Calculated properties

Calculations on SrCoNi (Imma) with r2SCAN + SOC yield a mL(Sr) with spins along the c direction of -0.001 Bohr magnetons, an orbital moment of Sr for a-axis magnetisation of -0.002 Bohr magnetons, an orbital moment of Ni for a-axis magnetisation of 0.039 Bohr magnetons and an orbital moment of Co for a-axis magnetisation of 0.095 Bohr magnetons.
Calculations on tetragonal CrRuGa (I4mm, No. 107) with r²SCAN yield a TCW of -1060 K.
Calculations on Bi2OS2(001) on top of orthorhombic SrZrO3(010) with r2SCAN+rVV10 with HSE06 band edges yield a barrier height for holes going from Bi2OS2 to SrZrO3 of 1.99 eV and a barrier height for electrons going from SrZrO3 to Bi2OS2 of -2.65 eV.
With r2SCAN with HSE06 band edges, we obtain for Sb(Sn) in inverse spinel zinc orthostannate (Imma, No. 74) (in the growth limit that most favours this defect) a midgap formation energy of -0.86 eV.
With r²SCAN, we obtain for SrLa2MgCo (P4/mmm) a number of interstitial electrons per formula unit of 0.09.
With r²SCAN, we obtain for amorphous Ni29Ti27Cu22P22 (remark: a learned potential made the glass; the density missed its lab check) a modulus of elasticity in tension of 115.335 GPa, a mean coordination by solid-angle shells of 11.517 and a mean bond length by solid-angle shells of 2.601 Å.
With r2SCAN+rVV10, we obtain for neutral V(Mg) in tetragonal Ag2MgSiTe4 (I-42m, No. 121) (magnesium-rich environment) (remark: ends as Ag on Mg's site, 4.4 Å from a vacancy of Ag) a defect formation enthalpy ΔHf of 2.38 eV.
With r2SCAN + SOC, we obtain for hexagonal MnBe2 (P63/mmc, No. 194) a magnetocrystalline anisotropy energy per unit volume of 0.20 MJ/m³ and a magnetocrystalline anisotropy energy of 0.034 meV per magnetic atom.